Crystal; System; Method; Remark; Result
amorphous InGaZnO4 with a low mass density of 5.53 g cm⁻³; "O atom (bonded to 2 In and 2 Zn; 2.88 Å from the defect) at interstitial H (charge -1; as H on metal; nearest metals Ga at 1.6 Å, Zn at 1.7 Å, Ga at 3.1 Å, Ga at 3.1 Å and Ga at 3.1 Å)"; r2SCAN meta-GGA; "not checked against measurements; a learned potential made the glass; usually not the lowest form at this charge; without the cell's charged background, about 0.2 eV higher per unit of positive charge; with the core hole its sign may differ"; "O 1s BE shift (initial state only) vs. mean O BE of the defect-free film -0.05 eV; defect-induced initial-state shift in the O 1s binding energy of the same atom -0.09 eV"
amorphous In-Ga-Zn oxide (In:Ga:Zn = 2:1:1); "O atom (of a hydroxyl; neighbours In at 2.13 Å (which has 4 O), In at 2.39 Å (6 O), In at 2.57 Å (6 O); H at 0.968 Å; 0.97 Å from the defect) at interstitial H (charge +1; as a hydroxyl; nearest metals In at 2.6 Å, In at 2.8 Å, In at 2.8 Å, In at 3.0 Å and Ga at 3.1 Å)"; r2SCAN meta-GGA; "not checked against measurements; a learned potential made the glass; without the cell's charged background, about 0.2 eV higher per unit of positive charge; with the core hole its sign may differ"; "O 1s BE shift (initial state only) vs. mean O BE of the defect-free film 1.19 eV; defect-induced initial-state shift in the O 1s binding energy of the same atom 1.52 eV"
amorphous In-Ga-Zn oxide (In:Ga:Zn = 3:1:2); "O atom (bonded to 3 In and 1 Zn; 3.53 Å from the defect) at interstitial H (charge -1; as a hydroxyl; nearest metals In at 2.6 Å, In at 2.6 Å, Ga at 2.7 Å, Zn at 2.8 Å and In at 3.1 Å)"; r2SCAN meta-GGA; "not checked against measurements; a learned potential made the glass; it may ionize in a larger cell; metals trap two of the electrons, and in HSE06 such forms are almost never as stable as charge +1; without the cell's charged background, about 0.2 eV higher per unit of positive charge; with the core hole its sign may differ"; "O 1s BE shift (initial state only) vs. mean O BE of the defect-free film -0.46 eV; defect-induced initial-state shift in the O 1s binding energy of the same atom -0.15 eV"
amorphous oxide with a metal composition of In:Ga:Zn = 3:2:1; "O atom (bonded to 4 In; 3.59 Å from the defect) at interstitial H (charge -1; as a hydroxyl; nearest metals Ga at 2.4 Å, In at 2.8 Å, In at 2.9 Å, In at 3.1 Å and Ga at 3.1 Å)"; r2SCAN meta-GGA; "not checked against measurements; a learned potential made the glass; metals trap two of the electrons, and in HSE06 such forms are almost never as stable as charge +1; includes a lasting rearrangement of the glass; without the cell's charged background, about 0.2 eV higher per unit of positive charge; with the core hole its sign may differ"; "O 1s BE shift (initial state only) vs. mean O BE of the defect-free film 0.32 eV; defect-induced initial-state shift in the O 1s binding energy of the same atom -0.21 eV"
amorphous oxide with a metal composition of In:Ga:Zn = 10:1:1; "O atom (bonded to 2 Ga and 1 Zn; 2.84 Å from the defect) at an O vacancy holding two H (charge 0; as two H on metals; the missing O was bonded to 2 In, 1 Ga and 1 Zn; nearest metals Ga at 2.2 Å, Zn at 2.2 Å, In at 2.2 Å, In at 2.3 Å and In at 3.6 Å)"; r2SCAN meta-GGA; "not checked against measurements; a learned potential made the glass; with the core hole its sign may differ"; "O 1s BE shift (initial state only) vs. mean O BE of the defect-free film 0.41 eV; defect-induced initial-state shift in the O 1s binding energy of the same atom -0.01 eV"
non-crystalline In2O3; "O atom (bonded to 4 In; 3.87 Å from the defect) at interstitial H (charge -1; as a hydroxyl; nearest metals In at 2.9 Å, In at 2.9 Å, In at 2.9 Å, In at 3.0 Å and In at 3.0 Å)"; r2SCAN meta-GGA; "not checked against measurements; a learned potential made the glass; it may ionize in a larger cell; metals trap two of the electrons, and in HSE06 such forms are almost never as stable as charge +1; includes a lasting rearrangement of the glass; without the cell's charged background, about 0.2 eV higher per unit of positive charge; with the core hole its sign may differ"; "O 1s BE shift (initial state only) vs. mean O BE of the defect-free film 0.38 eV; defect-induced initial-state shift in the O 1s binding energy of the same atom 0.02 eV"
amorphous oxide with a metal composition of In:Ga:Zn = 1:2:1; "O atom (bonded to 2 In and 1 Ga; 2.65 Å from the defect) at an O vacancy holding one H (charge +1; as H on metal; the missing O was bonded to 3 Ga; nearest metals Ga at 1.9 Å, Ga at 2.3 Å, Ga at 2.3 Å, Zn at 2.5 Å and Ga at 3.4 Å)"; r2SCAN meta-GGA; "not checked against measurements; a learned potential made the glass; without the cell's charged background, about 0.2 eV higher per unit of positive charge; with the core hole its sign may differ"; "O 1s BE shift (initial state only) vs. mean O BE of the defect-free film -0.07 eV; defect-induced initial-state shift in the O 1s binding energy of the same atom 0.18 eV"
amorphous oxide with a metal composition of In:Ga:Zn = 1:4:1; "O atom (bonded to 4 Ga; 2.50 Å from the defect) at interstitial H (charge +1; as a hydroxyl; nearest metals Ga at 2.4 Å, Ga at 2.6 Å, In at 2.6 Å, Ga at 2.8 Å and Ga at 2.9 Å)"; r2SCAN meta-GGA; "not checked against measurements; a learned potential made the glass; includes a lasting rearrangement of the glass; without the cell's charged background, about 0.2 eV higher per unit of positive charge; with the core hole its sign may differ"; "O 1s BE shift (initial state only) vs. mean O BE of the defect-free film 0.38 eV; defect-induced initial-state shift in the O 1s binding energy of the same atom -0.16 eV"
amorphous oxide with a metal composition of In:Ga:Zn = 1:3:2; "O atom (bonded to 2 Ga and 1 Zn; 3.49 Å from the defect) at interstitial H (charge -1; as H on metal; nearest metals Ga at 1.6 Å, Ga at 2.5 Å, Zn at 2.8 Å, Zn at 2.9 Å and Zn at 3.4 Å)"; r2SCAN meta-GGA; "not checked against measurements; a learned potential made the glass; usually not the lowest form at this charge; includes a lasting rearrangement of the glass; without the cell's charged background, about 0.2 eV higher per unit of positive charge; with the core hole its sign may differ"; "O 1s BE shift (initial state only) vs. mean O BE of the defect-free film -0.26 eV; defect-induced initial-state shift in the O 1s binding energy of the same atom 0.00 eV"
amorphous oxide with a metal composition of In:Ga:Zn = 1:1:2; "O atom (bonded to 1 In, 1 Ga and 2 Zn; 2.72 Å from the defect) at an O vacancy holding one H (charge +1; as H on metal; the missing O was bonded to 1 In and 3 Zn; nearest metals Zn at 1.8 Å, In at 2.1 Å, Zn at 2.3 Å, Zn at 2.5 Å and Zn at 3.6 Å)"; r2SCAN meta-GGA; "not checked against measurements; a learned potential made the glass; without the cell's charged background, about 0.2 eV higher per unit of positive charge; with the core hole its sign may differ"; "O 1s BE shift (initial state only) vs. mean O BE of the defect-free film 0.65 eV; defect-induced initial-state shift in the O 1s binding energy of the same atom 0.52 eV"
amorphous oxide with a metal composition of In:Ga:Zn = 2:2:1; "O atom (bonded to 4 In; to 2 In and 1 Zn without the defect; 3.47 Å from the defect) at interstitial H (charge -1; as a hydroxyl; nearest metals In at 2.5 Å, Zn at 2.5 Å, In at 2.9 Å, Zn at 3.0 Å and In at 3.2 Å)"; r2SCAN meta-GGA; "not checked against measurements; a learned potential made the glass; metals trap two of the electrons, and in HSE06 such forms are almost never as stable as charge +1; includes a lasting rearrangement of the glass; without the cell's charged background, about 0.2 eV higher per unit of positive charge; with the core hole its sign may differ"; "O 1s BE shift (initial state only) vs. mean O BE of the defect-free film 0.12 eV; defect-induced initial-state shift in the O 1s binding energy of the same atom 0.19 eV"
amorphous oxide with a metal composition of In:Ga:Zn = 1:1:4; "O atom (bonded to 1 In and 3 Zn; 3.34 Å from the defect) at an O vacancy holding one H (charge -1; as H on metal; the missing O was bonded to 1 Ga and 2 Zn; nearest metals Zn at 1.6 Å, Zn at 1.7 Å, Zn at 2.1 Å, Zn at 2.2 Å and Zn at 3.3 Å)"; r2SCAN meta-GGA; "not checked against measurements; a learned potential made the glass; it may ionize in a larger cell; metals trap two of the electrons, and in HSE06 such forms are almost never as stable as charge +1; includes a lasting rearrangement of the glass; without the cell's charged background, about 0.2 eV higher per unit of positive charge; with the core hole its sign may differ"; "O 1s BE shift (initial state only) vs. mean O BE of the defect-free film 0.15 eV; defect-induced initial-state shift in the O 1s binding energy of the same atom -0.25 eV"
amorphous In-Ga-Zn oxide (In:Ga:Zn = 5:1:6); "O atom (bonded to 1 In and 3 Zn; 3.20 Å from the defect) at an O vacancy holding two H (charge +2; as one H on metal and a hydroxyl; the missing O was bonded to 2 In and 1 Ga; nearest metals Ga at 1.7 Å, In at 2.1 Å, Zn at 3.2 Å, In at 3.3 Å and Zn at 3.4 Å)"; r2SCAN meta-GGA; "not checked against measurements; a learned potential made the glass; without the cell's charged background, about 0.2 eV higher per unit of positive charge; with the core hole its sign may differ"; "O 1s BE shift (initial state only) vs. mean O BE of the defect-free film 0.22 eV; defect-induced initial-state shift in the O 1s binding energy of the same atom 0.06 eV"
amorphous In-Zn-O with In:Zn = 1:3; "O atom (bonded to 1 In and 3 Zn; 2.47 Å from the defect) at an O vacancy (charge +2; the missing O was bonded to 1 In and 3 Zn; nearest metals Zn at 2.1 Å, In at 2.2 Å, Zn at 2.3 Å, Zn at 2.4 Å and In at 3.4 Å)"; r2SCAN meta-GGA; "not checked against measurements; a learned potential made the glass; includes a lasting rearrangement of the glass; without the cell's charged background, about 0.2 eV higher per unit of positive charge; with the core hole its sign may differ"; "O 1s BE shift (initial state only) vs. mean O BE of the defect-free film 0.04 eV; defect-induced initial-state shift in the O 1s binding energy of the same atom -0.14 eV"
amorphous In-Ga-O with In:Ga = 1:2; "O atom (bonded to 2 In and 1 Ga; 3.60 Å from the defect) at an O vacancy (charge 0; the missing O was bonded to 2 In and 2 Ga; nearest metals Ga at 1.5 Å, In at 1.9 Å, In at 2.3 Å, Ga at 2.5 Å and Ga at 3.4 Å)"; r2SCAN meta-GGA; "not checked against measurements; a learned potential made the glass; with the core hole its sign may differ"; "O 1s BE shift (initial state only) vs. mean O BE of the defect-free film -0.40 eV; defect-induced initial-state shift in the O 1s binding energy of the same atom 0.18 eV"
amorphous In-Zn-O with In:Zn = 2:1; "O atom (bonded to 3 In and 1 Zn; 2.77 Å from the defect) at interstitial H (charge -1; as a hydroxyl; nearest metals Zn at 2.3 Å, Zn at 2.5 Å, In at 2.7 Å, In at 2.9 Å and In at 2.9 Å)"; r2SCAN meta-GGA; "not checked against measurements; a learned potential made the glass; it may ionize in a larger cell; metals trap two of the electrons, and in HSE06 such forms are almost never as stable as charge +1; includes a lasting rearrangement of the glass; without the cell's charged background, about 0.2 eV higher per unit of positive charge; with the core hole its sign may differ"; "O 1s BE shift (initial state only) vs. mean O BE of the defect-free film 0.08 eV; defect-induced initial-state shift in the O 1s binding energy of the same atom 0.30 eV"
SiO2 on Si0.75Ge0.25(001) strained to Si; model's only O atom bonded to one H and one Si in the amorphous SiO2 in a stack; PBEsol on HSE06 geometries; "atoms' shifts narrowly missed their lab check; one small model of the interface; the alloy is an ordered stand-in"; initial-state ΔE_B(O 1s) relative to the mean E_B inside amorphous SiO2 -0.58 eV
amorphous oxide with a metal composition of In:Ga:Zn = 5:1:3; "O atom (bonded to 2 In and 2 Zn; 3.87 Å from the defect) at interstitial H (charge -1; as H on metal; nearest metals In at 1.9 Å, In at 1.9 Å, In at 2.5 Å, In at 2.8 Å and Zn at 3.3 Å)"; r2SCAN meta-GGA; "not checked against measurements; a learned potential made the glass; usually not the lowest form at this charge; without the cell's charged background, about 0.2 eV higher per unit of positive charge; with the core hole its sign may differ"; "O 1s BE shift (initial state only) vs. mean O BE of the defect-free film -0.35 eV; defect-induced initial-state shift in the O 1s binding energy of the same atom -0.17 eV"
amorphous Ga-Zn oxide (Ga:Zn = 1:1); "O atom (bonded to 1 Ga and 2 Zn; 3.74 Å from the defect) at interstitial H (charge -1; as a hydroxyl; nearest metals Ga at 2.4 Å, Zn at 2.4 Å, Ga at 2.7 Å, Ga at 2.8 Å and Ga at 2.8 Å)"; r2SCAN meta-GGA; "not checked against measurements; a learned potential made the glass; metals trap two of the electrons, and in HSE06 such forms are almost never as stable as charge +1; includes a lasting rearrangement of the glass; without the cell's charged background, about 0.2 eV higher per unit of positive charge; with the core hole its sign may differ"; "O 1s BE shift (initial state only) vs. mean O BE of the defect-free film -0.49 eV; defect-induced initial-state shift in the O 1s binding energy of the same atom 0.05 eV"
amorphous In-Ga-O with In:Ga = 2:1; "O atom (bonded to 2 In and 1 Ga; 2.47 Å from the defect) at an O vacancy holding one H (charge +1; as H on metal; the missing O was bonded to 1 In and 2 Ga; nearest metals Ga at 2.1 Å, Ga at 2.5 Å, In at 3.1 Å, Ga at 3.2 Å and Ga at 3.6 Å)"; r2SCAN meta-GGA; "not checked against measurements; a learned potential made the glass; without the cell's charged background, about 0.2 eV higher per unit of positive charge; with the core hole its sign may differ"; "O 1s BE shift (initial state only) vs. mean O BE of the defect-free film -0.12 eV; defect-induced initial-state shift in the O 1s binding energy of the same atom 0.19 eV"
amorphous oxide with a metal composition of In:Ga:Zn = 4:2:3; "O atom (bonded to 1 In, 1 Ga and 2 Zn; to 1 In, 1 Ga and 1 Zn without the defect; 2.86 Å from the defect) at interstitial H (charge -1; as H on metal; nearest metals Zn at 1.7 Å, In at 2.0 Å, Ga at 2.5 Å, Zn at 3.0 Å and In at 3.1 Å)"; r2SCAN meta-GGA; "not checked against measurements; a learned potential made the glass; usually not the lowest form at this charge; includes a lasting rearrangement of the glass; without the cell's charged background, about 0.2 eV higher per unit of positive charge; with the core hole its sign may differ"; "O 1s BE shift (initial state only) vs. mean O BE of the defect-free film 0.04 eV; defect-induced initial-state shift in the O 1s binding energy of the same atom 0.24 eV"
amorphous oxide with a metal composition of In:Ga:Zn = 2:1:3; "O atom (bonded to 3 In and 1 Zn; 2.81 Å from the defect) at an O vacancy (charge 0; the missing O was bonded to 2 In and 1 Zn; nearest metals Zn at 1.7 Å, In at 1.9 Å, In at 2.1 Å, In at 3.3 Å and Zn at 3.5 Å)"; r2SCAN meta-GGA; "not checked against measurements; a learned potential made the glass; it may ionize in a larger cell; with the core hole its sign may differ"; "O 1s BE shift (initial state only) vs. mean O BE of the defect-free film 0.17 eV; defect-induced initial-state shift in the O 1s binding energy of the same atom 0.17 eV"
amorphous In-Zn oxide (In:Zn = 5:1); "O atom (bonded to 3 In; 3.21 Å from the defect) at an O vacancy holding one H (charge +1; as H on metal; the missing O was bonded to 4 In; nearest metals In at 2.2 Å, In at 2.3 Å, In at 2.5 Å, In at 2.7 Å and Zn at 2.9 Å)"; r2SCAN meta-GGA; "not checked against measurements; a learned potential made the glass; without the cell's charged background, about 0.2 eV higher per unit of positive charge; with the core hole its sign may differ"; "O 1s BE shift (initial state only) vs. mean O BE of the defect-free film -0.05 eV; defect-induced initial-state shift in the O 1s binding energy of the same atom 0.01 eV"
amorphous In-Ga-Zn oxide (In:Ga:Zn = 3:1:1); "O atom (of a hydroxyl; neighbours Ga at 1.90 Å (which has 4 O), Zn at 2.00 Å (4 O); H at 0.974 Å; 0.97 Å from the defect) at interstitial H (charge -1; as a hydroxyl; nearest metals Ga at 2.4 Å, Zn at 2.7 Å, Ga at 2.8 Å, Zn at 2.8 Å and Zn at 3.0 Å)"; r2SCAN meta-GGA; "not checked against measurements; a learned potential made the glass; it may ionize in a larger cell; metals trap two of the electrons, and in HSE06 such forms are almost never as stable as charge +1; includes a lasting rearrangement of the glass; without the cell's charged background, about 0.2 eV higher per unit of positive charge; with the core hole its sign may differ"; "O 1s BE shift (initial state only) vs. mean O BE of the defect-free film 0.65 eV; defect-induced initial-state shift in the O 1s binding energy of the same atom 0.65 eV"
amorphous In-Zn-O with In:Zn = 1:1; "O atom (neighbours Zn at 1.94 Å (which has 4 O), Zn at 1.97 Å (4 O), In at 2.13 Å (6 O); 2.43 Å from the defect) at an O vacancy (charge +2; the missing O was bonded to 4 In; nearest metals In at 2.1 Å, In at 2.3 Å, In at 2.3 Å, In at 2.6 Å and Zn at 3.0 Å)"; r2SCAN meta-GGA; "not checked against measurements; a learned potential made the glass; without the cell's charged background, about 0.2 eV higher per unit of positive charge; with the core hole its sign may differ"; "O 1s BE shift (initial state only) vs. mean O BE of the defect-free film -0.53 eV; defect-induced initial-state shift in the O 1s binding energy of the same atom -0.44 eV"